Simulation summary

r2SCAN+rVV10 predicts that La₅Sb₄S (I4/m) has a stiffness coefficient c11 of 134 GPa, a stiffness coefficient c12 of 33.7 GPa, a stiffness coefficient c13 of 16.6 GPa, a stiffness coefficient c33 of 149 GPa, a stiffness coefficient c44 of 22.2 GPa and a stiffness coefficient c66 of 37.9 GPa.